Li3PS4 in Pmn21; r2SCAN; formation energy -1.10 eV/atom